complex formation equilibrium CH4N2O + [Co(H2O)6]²⁺ ⇌ [Co(CH4N2O)(H2O)5]²⁺ + H2O in aqueous medium, ligand, in any protonation state: urea by PBE0-D3(BJ)/SMD//B3LYP-D4 with no outer waters (remark: the same calculation in ωB97M-V/SMD missed its lab check; the method's mean absolute error on like measurements is 8.8 log units) → base-10 logarithm of the binding constant K at 25 °C 0.8
aqueous equilibrium [Fe(H2O)6]²⁺ + C2H4O7P2⁴⁻ ⇌ [Fe(C2H4O7P2)(H2O)4]²⁻ + 2 H2O, ligand, in any protonation state: 1-hydroxyethane-1,1-diphosphonate by PBE0-D3(BJ)/SMD//B3LYP-D4 with no outer waters (remark: the same calculation in ωB97M-V/SMD missed its lab check; the method's mean absolute error on like measurements is 8.8 log units) → base-10 logarithm of the binding constant K at 25 °C 30.0
reaction [Mn(H2O)6]²⁺ + C2H4NO2⁻ ⇌ [Mn(C2H4NO2)(H2O)4]⁺ + 2 H2O in aqueous solution, ligand, in any protonation state: glycinate by PBE0-D3(BJ)/SMD//B3LYP-D4 with no outer waters (remark: the same calculation in ωB97M-V/SMD missed its lab check; the method's mean absolute error on like measurements is 8.8 log units) → base-10 logarithm of the binding constant K at 25 °C 11.2
complex formation in water (CH2N5⁻ + [Bi(H2O)8]³⁺ ⇌ [Bi(CH3N5)(OH)(H2O)5]²⁺ + 2 H2O), ligand, in any protonation state: 5-aminotetrazolate by ωB97M-V/SMD//B3LYP-D4 with no outer waters (remark: this method missed its lab check; the method's mean absolute error on like measurements is 8.1 log units) → base-10 logarithm of the binding constant K at 25 °C 9.7, ΔrG⦵(25 °C) -55.3 kJ/mol
the aqueous equilibrium [Cu(H2O)4]⁺ + C5H7O2⁻ ⇌ [Cu(C5H7O2)(H2O)] + 3 H2O, ligand, in any protonation state: acetylacetonate by ωB97M-V/SMD//B3LYP-D4 with 12 explicit outer waters (remark: this method missed its lab check; the method's mean absolute error on like measurements is 1.8 log units) → base-10 logarithm of the binding constant K at 25 °C 5.3, ΔrG⦵(25 °C) -30.3 kJ/mol
aqueous equilibrium [CeCl(H2O)7]²⁺ + Cl⁻ ⇌ [CeCl2(H2O)7]⁺ by ωB97M-V/C-PCM//B3LYP-D4 with no outer waters (remark: the same calculation in ωB97M-V/SMD missed its lab check) → base-10 logarithm of the binding constant K at 25 °C 6.6
the aqueous equilibrium [Fe(C2H3N3)(H2O)5]³⁺ + C2H3N3 ⇌ [Fe(C2H3N3)2(H2O)4]³⁺ + H2O, ligand, in any protonation state: 1,2,4-triazole by r2SCAN-D4/SMD//B3LYP-D4 with no outer waters (remark: the same calculation in ωB97M-V/SMD missed its lab check; the method's mean absolute error on like measurements is 8.8 log units) → base-10 logarithm of the binding constant K at 25 °C 1.2
the aqueous equilibrium [Ag(H2O)5]⁺ + NH2OH ⇌ [Ag(NH2OH)(H2O)3]⁺ + 2 H2O, ligand, in any protonation state: hydroxylamine by r2SCAN-D4/SMD//B3LYP-D4 with no outer waters (remark: the same calculation in ωB97M-V/SMD missed its lab check; the method's mean absolute error on like measurements is 8.8 log units; a structure keeps a stray imaginary mode) → base-10 logarithm of the binding constant K at 25 °C 5.7
the aqueous equilibrium [PdCl2(H2O)2] + Cl⁻ ⇌ [PdCl3(H2O)]⁻ + H2O by ωB97M-V/C-PCM//B3LYP-D4 with no outer waters (remark: the same calculation in ωB97M-V/SMD missed its lab check) → base-10 logarithm of the binding constant K at 25 °C 8.5
aqueous complex formation ([Mn(H2O)6]^2+ + C2H8N2 = [Mn(C2H8N2)(H2O)4]^2+ + 2 H2O), ligand, in any protonation state: ethylenediamine by PBE0-D3(BJ)/SMD//B3LYP-D4 with no outer waters (remark: the same calculation in ωB97M-V/SMD missed its lab check; the method's mean absolute error on like measurements is 8.8 log units) → base-10 logarithm of the binding constant K at 25 °C 9.7
[Pd(H2O)4]²⁺ + C3H3N2⁻ = [Pd(C3H4N2)(OH)(H2O)2]⁺ + H2O (aqueous), ligand, in any protonation state: pyrazole by PBE0-D3(BJ)/SMD//B3LYP-D4 with 12 explicit outer waters (remark: the same calculation in ωB97M-V/SMD missed its lab check; the method's mean absolute error on like measurements is 2.2 log units; a structure keeps a stray imaginary mode) → base-10 logarithm of the binding constant K at 25 °C 20.2
ligand substitution [Cu(H2O)4]⁺ + CN⁻ → [Cu(CN)(H2O)3] + H2O in aqueous solution, ligand, in any protonation state: cyanide by ωB97M-V/SMD//B3LYP-D4 with no outer waters (remark: this method missed its lab check; the method's mean absolute error on like measurements is 8.1 log units) → base-10 logarithm of the binding constant K at 25 °C 17.3, ΔrG⦵(25 °C) -99.0 kJ/mol